First-principles data

| formula | space group | method | remark | result |
|---|---|---|---|---|
| KAuCl₂ | P6₃/mmc | AM05 | doubtful | hole mass (harmonic mean over directions) 2.348 m_e |
| potassium hexafluoroplatinate(IV) | Fm-3m | r2SCAN meta-GGA | doubtful | hole mass (harmonic mean over directions) 4.799 m_e |
| Y2HfTiN2O4 | C2 | DFT (PBEsol) | - | hole mass (harmonic mean over directions) 1.114 m_e; shear modulus (Hill average) 89.30 GPa; Young's modulus (Hill average) 231.3 GPa; highest zone-centre vibration of the computed cell 861.5 cm⁻¹; Poisson's ratio (Hill average) 0.295; longitudinal speed of sound in a polycrystal 6.722 km/s |
| LiSn2I5 | C2 | DFT-LDA | - | hole mass (harmonic mean over directions) 0.257 m_e; shear modulus (Hill average) 9.94 GPa; Young's modulus (Hill average) 25.77 GPa; Poisson's ratio (Hill average) 0.296; longitudinal speed of sound in a polycrystal 2.565 km/s |
| SrH2PbO2Br2 | Cm | r2SCAN meta-GGA | - | hole mass (harmonic mean over directions) 1.889 m_e |
| In₂Al₅Sb₇ | I-4m2 | r2SCAN meta-GGA | - | hole mass (harmonic mean over directions) 0.173 m_e |
| Lu2InGaN4 | Amm2 | mBEEF | - | hole mass (harmonic mean over directions) 1.099 m_e |
| RbSnAlF₆ | P1 | AM05 | - | hole mass (harmonic mean over directions) 2.105 m_e |
| KLi₂SbS₄ | I-42m | r2SCAN+D4 | - | hole mass (harmonic mean over directions) 5.053 m_e |
| NaAg₃HfSe₄ | P-43m | DFT-LDA | - | hole mass (harmonic mean over directions) 0.562 m_e; shear modulus (Hill average) 10.63 GPa; Young's modulus (Hill average) 29.41 GPa; elastic constant C11 66.77 GPa; elastic constant C12 29.31 GPa |
| CuIn4AlS8 | P-42m | TASK | doubtful | hole mass (harmonic mean over directions) 3.213 m_e |
| SrAl₂S₂Se₂ | Cccm | r2SCAN meta-GGA | - | hole mass (harmonic mean over directions) 0.785 m_e |
| CdHg₂Se₂Te | Imm2 | HSE06 hybrid DFT | doubtful: the gap is so narrow that the bands may be inverted | hole mass (harmonic mean over directions) 0.079 m_e |
| InB₃N₄ | P-43m | SCAN | doubtful | hole mass (harmonic mean over directions) 0.911 m_e |
| Mg₂Sc₂N₂SO | I4/mmm | OFR2 | - | hole mass (harmonic mean over directions) 0.349 m_e |
| Ca3NF3 | Pm-3m | DFT (PBEsol) | - | hole mass (harmonic mean over directions) 0.633 m_e; shear modulus (Hill average) 55.76 GPa; Young's modulus (Hill average) 136.0 GPa; elastic constant C11 177.6 GPa; elastic constant C12 32.44 GPa |
| K₂ZrBr₅I | I4mm | TASK | doubtful | hole mass (harmonic mean over directions) 1.429 m_e |
| LaRuBiO6 | P312 | HSE06 hybrid DFT | doubtful | hole mass (harmonic mean over directions) 2.096 m_e |
| K2TlInI4 | P2/m | DFT (PBEsol) | doubtful | hole mass (harmonic mean over directions) 1.280 m_e |
| KLi₂As | R-3m | DFT (PBEsol) | - | hole mass (harmonic mean over directions) 0.306 m_e; shear modulus (Hill average) 15.80 GPa; Young's modulus (Hill average) 37.85 GPa; elastic constant C11 77.57 GPa; elastic constant C12 10.96 GPa |
| SrCa₄O₅ | C2/m | vdW-DF3-opt2 | - | hole mass (harmonic mean over directions) 0.846 m_e |
| ZnGa₂SnO₆ | P-3m1 | HSE06+D3(BJ) | doubtful | hole mass (harmonic mean over directions) 1.762 m_e |
| CsLi2SeCl | I4mm | SCAN+rVV10 | - | hole mass (harmonic mean over directions) 1.899 m_e |
| Mg₂InPN₄ | Pmn2₁ | r2SCAN meta-GGA | doubtful | hole mass (harmonic mean over directions) 1.665 m_e |